Calculated properties

ZrSi2 in Cmcm, He migration by the interstitial mechanism, at the highest saddle for diffusion along [001], He next to 2 Zr and 4 Si | r2SCAN | d_min(He-Zr): 1.97 Å | d_min(He-Si): 2.31 Å | distance from He to the nearest ideal Zr lattice site: 1.82 Å | jump length λ of the helium atom: 1.66 Å